First-principles data

compound	symmetry	case	method	remark	result
4H-SiC	P6₃mc	B replacing C complexed with the F interstitial, 4H polytype, charge +1, spin 1/2, on the quasi-cubic site of C, about Cs symmetry, nucleus: C with 4 Si at 1.84 to 1.91 Å, 2.92 Å from the atom with the most spin	HSE06	-	isotropic ¹³C hyperfine coupling a 25.7 MHz; axial ¹³C hyperfine coupling b (A∥ = a + 2b) 11.1 MHz; net spin on the atom (in its Voronoi cell) 0.101 electrons; net s spin on the atom (in its PAW sphere) 0.005 electrons; net p spin on the atom (in its PAW sphere) 0.059 electrons
C	Fd3̄m	substitutional Cu, charge -2, spin 1/2, about Cs symmetry, nucleus: C with 4 C at 1.53 to 1.55 Å, 3.97 Å from the atom with the most spin	HSE06	-	isotropic ¹³C hyperfine coupling a 21.1 MHz; axial ¹³C hyperfine coupling b (A∥ = a + 2b) 2.46 MHz; net spin on the atom (in its Voronoi cell) 0.019 electrons; net s spin on the atom (in its PAW sphere) 0.003 electrons; net p spin on the atom (in its PAW sphere) 0.012 electrons
Si-I	-	C interstitial complexed with the F interstitial, charge 0, spin 1/2, about Cs symmetry, nucleus: C with 3 Si at 1.79 to 1.87 Å, part of the defect and with the most spin	r2SCAN on HSE06 geometries	sensitive to the k-mesh; in a test radical the isotropic part was over 25% off the all-electron value	isotropic ¹³C hyperfine coupling a 104 MHz; axial ¹³C hyperfine coupling b (A∥ = a + 2b) 51.3 MHz